- Pd2AuAgSn4 (P-3m1), (11-20) surface, 10.4 Å film: DFT-PBEsol E_vac − EF 4.46 eV
- tetragonal Pd₂Ag₂Al (I4/mmm), (110)-oriented surface, 6.1 Å film: DFT-r2SCAN E_vac − EF 4.40 eV
- tetragonal La₂Rh₂Pd (P4/mbm), (101)-oriented surface, 5.1 Å film: r²SCAN+SOC E_vac − EF 2.77 eV
- AlB2P2As (I-4m2), (100) surface, 8.6 Å film: SCAN E_vac − EF 4.96 eV
- tetragonal MnNiN₂ (I-42d), (110)-oriented surface, 9.0 Å film: HSEsol E_vac − EF 5.15 eV
- tetragonal MgMnP (P4/nmm), (100)-oriented surface, 3.7 Å film: DFT-r2SCAN E_vac − EF 4.00 eV
- trigonal MgLaNi₂P₂ (P-3m1), (11-20)-oriented surface, 4.0 Å film: DFT-HSE06 E_vac − EF 3.32 eV
- tetragonal YNi₄As₂ (P4₂/mnm), (001)-oriented surface, 9.3 Å film: SOGGA E_vac − EF 4.20 eV
- FeRhPdZn (F-43m), (110) surface, 8.4 Å film: HISS E_vac − EF 4.46 eV
- rhombohedral Nb₃N₂ (R-3c), (0001)-oriented surface, 10.3 Å film: DFT (LDA) E_vac − EF 4.74 eV
- LaYRhCu, (110) film, about 10 Å thick, with Pr for the outermost La: DFT-PBEsol E_vac − EF 2.89 eV
- orthorhombic ZrTaC₂ (Pmmn), (010)-oriented surface, 4.6 Å film: DFT-PBEsol E_vac − EF 3.20 eV
- orthorhombic NbW₂ (Cmmm), (010)-oriented surface, 13.5 Å film: DFT-PBEsol E_vac − EF 4.64 eV
- orthorhombic MnFeAl₂ (Cmcm), (110)-oriented surface, 8.1 Å film: DFT-HSE06 (remark: doubtful) E_vac − EF 4.59 eV
- tetragonal Mg₃TaPd₄ (P4/mmm), (110)-oriented surface, 10.3 Å film: DFT-r2SCAN E_vac − EF 4.11 eV
- tetragonal Zr₃Pd₅ (P4/mmm), (110)-oriented surface, 9.7 Å film: DFT-HSE06 E_vac − EF 3.98 eV
- ScZr2Bi (Cmcm), (001) surface, 8.5 Å film: BEEF-vdW E_vac − EF 3.82 eV
- rhombohedral Mo₂Ru₅ (R-3m), (11-20)-oriented surface, 6.7 Å film: vdW-DF3-opt1 E_vac − EF 4.59 eV
- cubic Nb₂Ru₆B (Fm-3m), (111)-oriented surface, 9.1 Å film: DFT-r2SCAN E_vac − EF 4.94 eV
- orthorhombic CsK₂Au₂ (Cmc2₁), (100)-oriented surface, 10.3 Å film: r²SCAN+SOC E_vac − EF 2.08 eV
- monoclinic NbPtS₂Se₂ (Pm), 2D form, 5 layers: HSE06+D3(BJ) (remark: doubtful) E_vac − EF 5.13 eV
- HfSTe (Pm), sheet, 1 layer: DFT (LDA) E_vac − EF 5.10 eV
- tetragonal HfCoSi (I4/mmm), (100)-oriented surface, 9.2 Å film: DFT-r2SCAN E_vac − EF 4.19 eV
- HfTiAsP (P-3m1), (11-20) surface, 3.6 Å film: DFT-r2SCAN (remark: doubtful) E_vac − EF 4.79 eV